atomic chlorine adsorbed on copper (111); rev-vdW-DF2; shortest bond from adsorbate Cl to surface Cu: 2.38 Å
ZrCl4 on the bare Cu2O(111) surface, non-dissociative adsorption, θ = 0.81 nm⁻²; r²SCAN+rVV10 (remark: partly dissociated, with a bond stretched by over 18%; the gap nearly closes, so it's sensitive to the cell and method; a bond of the surface opens); shortest bond from adsorbate Cl to surface Cu: 2.13 Å; shortest bond from adsorbate Zr to surface O: 1.87 Å; largest change in Zr-Cl bond length on adsorption: 0.613 Å